{"compound": "ruthenium (0001) with 100% of its fcc hollows filled by adsorbed H", "system": "reaction Ru(tmm)(CO)3 → Ru(CO)3* + tmm* (Ru(tmm)(CO)3 = tricarbonyl(trimethylenemethane)ruthenium), 1.01 nm² periodic slab, gas held at 10 Pa", "method": "transition-state theory on r2SCAN+rVV10", "remark": "this method missed its lab check on sticking probabilities; another reaction may be faster; the saddle may be that of another motion; with estimated vibrations", "base-10 logarithm of the Arrhenius A factor for reaction from the adsorbed precursor state in s⁻¹ at 250 °C": 11.8, "log10 of the surface reaction rate constant relative to the adsorbed state, k in s⁻¹, T = 250 °C": -3.3}
{"compound": "aminated m-HfO₂(001) with 3.8 bridging NH₂/nm² and 3.8 bridging OH/nm²", "system": "reaction O-H* + HfCl4 → O-HfCl3* + HCl, 1.06 nm² supercell", "method": "r2SCAN+rVV10", "remark": "not checked against measurements; the slab has a lower form", "reaction energy from the separated reactants to the adsorbed products [eV]": -2.27, "overall energy change of reaction from isolated reactants to isolated products [eV]": -1.65, "desorption energy E_des of the gas-phase product [eV]": 0.62}
{"compound": "TiN(111), with a full layer of O in the places of the next N, and H on one O in three, carrying the product of O-H* + Ru(dmbd)(CO)3 → O-Ru(CO)3(dmbd·H)*", "system": "reaction Ru(CO)3(dmbd·H)* + H2 → Ru(CO)2(dmbd·H)(H2)* + CO, 0.93 nm² cell", "method": "optB88-vdW//r2SCAN+rVV10", "remark": "not checked against measurements; a structure isn't fully relaxed", "reaction energy from the separated reactants to the adsorbed products [eV]": 0.35, "desorption energy E_des of the gas-phase product [eV]": 0.39}
{"compound": "α-cristobalite SiO2(101) with 4.9 NH2 per nm²", "system": "reaction N-H* + HfCp(NMe2)3 → N-Hf(C5H5)(NMe2)2* + HNMe2 (HfCp(NMe2)3 = (cyclopentadienyl)tris(dimethylamido)hafnium), 1.63 nm² cell", "method": "r2SCAN+rVV10", "remark": "the slab has a lower form; the surface is metastable, as it has a lower form", "Bader charge of the reacting H atom at the transition state [e]": 0.49, "Bader charge of the reacting Hf atom at the transition state [e]": 2.40}
{"compound": "clean W(110)", "system": "SiH2I2 adsorbed on a full inhibitor layer of aniline (bound by aniline → C6H6N* + ½ H2; 2.7 per nm²), less one molecule per cell,, 1.48 nm² periodic slab, gas held at 10 Pa", "method": "transition-state theory on rev-vdW-DF2//r2SCAN+rVV10", "remark": "not checked against measurements; with estimated vibrations", "log10 of the equilibrium fractional coverage by the intact molecule at 400 °C, ignoring reactions": 0.0}